C₃H₅N₉ (space group P1̄), at 4.5 GPa | r2SCAN+D3(BJ)-ATM (remark: doubtful) | hole mass (harmonic mean over directions) 4.383 m_e
Y₄N₂STeSe (space group P1̄), P1̄ ordered phase, 60% dissimilar pairs | M06-SX (remark: doubtful: it includes the strain energy of another functional's geometry) | energy relative to the Cm order 5.762 meV/atom